compound, space group, method, remark, excess enthalpy over a mechanical mixture of R-3m BiAsSe₂Te and R-3m BiAsSe₂S [meV/atom]
monoclinic Bi₄As₄Se₈TeS₃, Pm, SCAN0, doubtful: it includes the strain energy of another functional's geometry, 0.861